formula & space group & case & functional & result \\
\hline
Nb₃V₂Te₄ & C2/m, no. 12 & NSP calculation & r2SCAN & density 7.25 g/cm³; cohesive energy 4.60 eV/atom; states at Fermi level 0.471 per eV per atom \\
Ti₆Fe₇Zn₅ & P6₃/mmc, no. 194 & - & r2SCAN & computed band gap 0.00 eV \\
Fe₂Si₃ & P-4c2, no. 116 & - & r2SCAN & formation energy -0.17 eV/atom \\
Sr₄CoFeN₄ & P4/mmm, no. 123 & - & r2SCAN & formation energy -0.65 eV/atom \\
Co₃Pd₄Be₅ & P4/mmm, no. 123 & double counting: fixed, bands: r2scan, kelvin: 600 & r2SCAN+DMFT at 600 K with a fixed double counting, paramagnetic & paramagnet's gap by DMFT 0.0 eV; paramagnet's largest lasting local moment along one axis by DMFT 1.01 μB \\
CuCF₆ & P2₁, no. 4 & - & r2SCAN+rVV10 & largest atomic moment 0.74 μB; magnetisation 0.00 T; lead of parallel spins over the best other order -15 meV per magnetic atom \\
InGa3Se6 & P1 & - & r2SCAN+rVV10 & computed least direct gap 1.29 eV \\
PtTiO4 & Cmmm & - & r2SCANh & computed least direct gap 0.98 eV; computed band gap with spin-orbit coupling 1.10 eV; density 8.05 g/cm³; energy above competing phases 10 meV/atom \\
Mg₂Si₅N₈ & Cc, no. 9 & - & r2SCAN & shear modulus 112 GPa; Young's modulus 274 GPa \\
Zn₂SnSb₂Te & P3m1, no. 156 & - & HSE06 with spin-orbit coupling & band gap by HSE06 with spin-orbit coupling 0.00 eV; inversion energy by HSE06 (negative if inverted) -0.31 eV \\
LaPdCu₂ & Cmcm, no. 63 & - & r2SCAN+rVV10 & shear modulus 30.7 GPa; Young's modulus 83.3 GPa \\
MnPd₄H & C222, no. 21 & - & r2SCAN+DMFT at 600 K with a fixed double counting, paramagnetic & paramagnet's gap by DMFT 0.0 eV; largest instantaneous local moment along one axis by DMFT 4.22 μB; paramagnet's largest lasting local moment along one axis by DMFT 4.15 μB \\